ordered Al₂CSe₀.₅S₀.₅ (space group I4̄, No. 82) by derived from r2SCAN and from AFQMC on cohesion (with the RPA's size correction) → cohesive energy density from auxiliary-field quantum Monte Carlo 0.319 eV/Å³
orthorhombic MgSiN₂ by derived from r2SCAN and from AFQMC on cohesion (with the RPA's size correction) → cohesive energy density from auxiliary-field quantum Monte Carlo 0.508 eV/Å³
CdCN₂ (space group R3̄m, No. 166) by derived from r2SCAN and from AFQMC on cohesion (with the RPA's size correction) → cohesive energy density from auxiliary-field quantum Monte Carlo 0.342 eV/Å³
ordered Mg₀.₅Zn₀.₅SiP₂ (space group I4̄, No. 82) by derived from r2SCAN and from AFQMC on cohesion (with the RPA's size correction) → cohesive energy density from auxiliary-field quantum Monte Carlo 0.189 eV/Å³